Computed values

- Sc3Te2S2 (space group C2/m): r2SCAN meta-GGA DOS at the Fermi level (SOC included) 0.30 per eV per atom
- PtZnY2O6 (space group P21/c), mobile electrons: r2SCAN+SOC absolute Seebeck coefficient S(T = 600 K) at doping level N = 1e+18 cm⁻³ -732 μV K⁻¹, absolute Seebeck coefficient S(T = 600 K) at doping level N = 1e+19 cm⁻³ -534 μV K⁻¹, absolute Seebeck coefficient S(T = 600 K) at doping level N = 1e+20 cm⁻³ -338 μV K⁻¹, absolute Seebeck coefficient S(T = 600 K) at doping level N = 1e+21 cm⁻³ -154 μV K⁻¹
- Sn2RuNiTa2 (space group I-42d), at 300 K: r2SCAN meta-GGA κ_lat 13 W/mK, lattice thermal conductivity without isotope scattering 13 W/mK, polycrystalline lattice thermal conductivity (100 nm grain size) 6.6 W/mK, thermal diffusivity of the lattice 6.0 mm²/s, isochoric heat capacity Cv 2.09 MJ/(m³ K), heat-capacity-weighted anharmonic linewidth (% of frequency) 0.63
- TmNiSb (space group F-43m): r2SCAN meta-GGA second-order elastic constant C11 214 GPa, second-order elastic constant C12 49.6 GPa, second-order elastic constant C44 59.5 GPa
- RuSrO4 (space group I41/amd): r2SCAN meta-GGA root-mean-square displacement of Sr along one axis at 0 K 0.042 angstrom, root-mean-square displacement of Ru along one axis at 0 K 0.039 angstrom, root-mean-square displacement of O along one axis at 0 K 0.071 angstrom
- Ga4CdSb4Se (space group R3m), at 300 K: r2SCAN+rVV10 50% thermal conductivity accumulation frequency at 100 nm grain size 58 cm⁻¹, 90% thermal conductivity accumulation frequency at 100 nm grain size 108 cm⁻¹
- Al2Pt5Y (space group I4/mmm): PBEsol+SOC electron-phonon interaction constant λel-ph 0.16, percentage of the electron-phonon coupling constant λ from the three lowest branches 31 %, SC transition temperature (Tc) 0.00 K, anisotropic Tc 0.00 K, electronic specific heat coefficient γ including electron-phonon enhancement 4.4 mJ/(K² mol of formula units), spin-summed density of states at the Fermi energy 0.20 per eV per atom
- Nb4MgO10 (space group P1), holes in the valence band: r2SCAN+SOC (remark: The undoped crystal's own electrons and holes change the coefficient by 10 μV/K or more up to 10¹⁹ per cm³ at 600 K and up to 10²⁰ at 900 K, and the second set's often at heavier doping and lower temperature too. Those values, of which some even have their sign reversed, hang on the gap, and on giving electrons and holes the same relaxation time. r2SCAN usually makes a gap too narrow. HSE06 gives these bands a gap of 1.26 eV) peak thermoelectric power factor per relaxation time at room temperature 16 ×10¹⁰ W/(m K² s), peak thermoelectric power factor per relaxation time at 600 K 22 ×10¹⁰ W/(m K² s), peak thermoelectric power factor per relaxation time at 900 K 20 ×10¹⁰ W/(m K² s)